crystal  case  theory  remark  result
amorphous In-Zn-O with In:Zn = 1:1  O atom (of a hydroxyl; neighbours In at 2.26 Å (which has 5 O), In at 2.27 Å (6 O), In at 2.37 Å (6 O); H at 0.978 Å; 0.98 Å from the defect) at interstitial H (charge +1; as a hydroxyl; nearest metals In at 2.6 Å, In at 2.7 Å, In at 2.7 Å, In at 2.8 Å and In at 2.9 Å)  r2SCAN  not checked against measurements; a learned potential made the glass; without the cell's charged background, about 0.2 eV higher per unit of positive charge; with the core hole its sign may differ  initial-state O 1s binding-energy shift (relative to its element's mean in the defect-free film) 1.33 eV; initial-state O 1s binding-energy shift (relative to the same atom without the defect) 1.57 eV
alpha-quartz silicon(IV) oxide  interstitial F atom (F_i), overall spin moment 0 μB when the defect charge is +1, 1 μB when it is 0, metastable arrangement when it is +1  HISS  the same atoms are lower as another defect  mass-weighted displacement ΔQ between the charge states (+1/0) 6.99 amu^½ Å; largest displacement of an atom between the charge states (+1/0) 0.90 Å
hydroxylated α-Al2O3(0001), with 15.3 bridging OH per nm²  surface O atom (bonded to 2 Al, and to W of the adsorbate; accepting an H bond from O; level with the adsorbate-free surface's top heavy atom) beside the adsorbed product of the step O-H* + W(NtBu)2(NMe2)2 → O-W(NtBu)2(NMe2)* + HNMe2, coverage 0.73 per nm²  r²SCAN+rVV10  the product may have lower forms  shortest bond length O-Al 1.80 Å; longest bond length O-Al 1.90 Å; bond length O-W (to the adsorbate) 2.00 Å; hydrogen-bond length from H to its acceptor (accepted from O) 2.17 Å
the reaction Rh(C2H4)2(acac)* → Rh(CH3C(O)CHC(CH2)O)(C2H4)2* + H* on Rh(211) precovered with 5.6 Al per nm²  1.78 nm² cell, acac: acetylacetonate  r²SCAN+rVV10//rev-vdW-DF2  the same calculation in rev-vdW-DF2 missed its lab check on clean surfaces' barriers; the slab's lower magnetic state isn't used; it binds differently on the clean surface  energy of the transition state less that on the clean surface, both relative to the gas 0.11 eV